r2SCAN+rVV10 gives a surface Al atom (bonded to 6 Ni and 2 Al, and to 2 F and N of the adsorbate; 0.4 Å above the adsorbate-free surface's top heavy atom) beside reacted NF3 (split into N (on Al and Ni) and 3 × F (on Al)) on bare NiAl(110) (coverage 1.08 per nm²) (remark: other products may be lower) a shortest bond length Al-Ni of 2.62 Å, a longest bond length Al-Ni of 2.84 Å, a shortest bond length Al-Al of 2.88 Å, a longest bond length Al-Al of 2.92 Å, a bond length Al-F (to the adsorbate) of 1.83 Å and a bond length Al-N (to the adsorbate) of 1.91 Å.